Computed values

compound; space group; case; lab value; method; remark; result
CdCl2 (cadmium dichloride); -; 2D form, two layers, parallel, Cl over Cd; -; r2SCAN+D3(BJ); -; binding energy per unit area between the two layers 0.184 J m⁻²
Y2AlGaN4; P3m1; 2 + 2 superlattice; -; GGA-PBEsol; -; mean atomic volume 14.4 Å^3/atom
Bi2SeTe2; -; 2D form, two layers, parallel, Te over Te; -; GGA-PBE; doubtful; VBM depth below vacuum 5.69 eV
CoPtAl2; #4; -; -; GGA-PBEsol; -; mean atomic volume 13.2 Å^3/atom
eta-AuSn4; #68; -; AuSn4 (phase not stated): formation enthalpy -9.25 kcal/mol (298.15 K); GGA-PBE; -; formation energy -0.07 eV atom⁻¹
InGaSe2; -; 2D form; -; PBEsol+D3(BJ); doubtful; VBM depth below vacuum 5.88 eV
ZrTe2 (zirconium(IV) telluride); -; 2D form, two layers, parallel, Te over a deeper Te; -; LDA; -; average DOS within approximately ±0.2 eV of the Fermi level 0.326 states/eV per atom
Au2CuPdIn3Sn; Pmm2; 3 + 3 superlattice; -; r2SCAN+SOC; doubtful: it includes the strain energy of another functional's geometry; formation energy -0.21 eV atom⁻¹
Ca4AsPO; #123; 2 + 2 superlattice; -; PW91; -; directional harmonic mean hole mass ⟨1/mh*⟩⁻¹ 0.364 mₑ
Zr2PdPtSi4; #6; 2 + 2 superlattice; -; GGA-PBEsol; -; mean atomic volume 15.4 Å^3/atom
HgZnSTe; P3m1; -; -; SevenNet-0 (machine-learned potential); -; mean atomic volume 28.5 Å^3/atom
MnBi2Te4; -; sheet, two layers, turned 180°, Te over Bi; -; LDA; -; largest local magnetic moment (spin contribution) 4.007 Bohr magnetons
LuTlPI; -; 2D form, two layers, turned 180°, Tl over I; -; rVV10; doubtful; VBM depth below vacuum 5.45 eV
WS2 (tungsten(IV) sulfide); -; 2D form, two layers, parallel, S over W; -; LDA; -; calculated E_gap 1.31 eV
AlGaB4N6; Pm; 1 + 1 superlattice; -; vdW-DF-C09; -; electron effective mass m* 0.43 mₑ
AlAs; P63mc; -; AlAs (F-43m): formation enthalpy -27.8 kcal/mol (298 K); MACE-MPA-0 (machine-learned potential); -; formation energy 0.16 eV atom⁻¹
TlPbI3 (thallium lead triiodide); #63; -; -; r²SCAN; -; electron effective mass m* 0.37 mₑ
MoTe2; -; sheet, two layers, turned 180°, Te over a hollow; -; PBE+D3(BJ); -; "unit-cell parameter a 3.505 angstrom; average nearest-neighbor distance 2.718 angstrom; thickness between the outermost atoms 10.64 angstrom; centre-to-centre interlayer spacing 7.011 angstrom"
WGeSi; #63; -; -; LDA; -; "unit-cell parameter a 4.587 angstrom; length of lattice vector b 7.965 angstrom; lattice parameter c 4.583 angstrom; ρ_calc 11.29 g/cc; average nearest-neighbor distance 2.617 angstrom; average bond length from W to its 10 closest atoms 2.647 angstrom"
GeBi2SeTe3; -; 2D form, two layers, turned 180°, Se over Bi; -; HSE03; doubtful: the step to a band edge, which was taken from another method's bands, may not hold here; calculated E_gap 0.00 eV
NiPdGeSi; #6; 1 + 1 superlattice; -; PET-OMat-S (machine-learned potential); -; mean atomic volume 14.4 Å^3/atom
TiTe2 (titanium(IV) telluride); -; 2D form, two layers, turned 180°, Te over a deeper Te; -; PBE+D3(BJ); -; electron work function 4.78 eV
LiLaCdAs2; #47; -; -; GGA-PBEsol; -; mean atomic volume 21.1 Å^3/atom
MnPtTeSe; #51; 1 + 1 superlattice; -; HSE06; not the ground state; calculated E_gap 0.00 eV